Computed values

formula; space group; functional; V/N [Å³/atom]
TaW2Ge; Ama2; N12; 15.6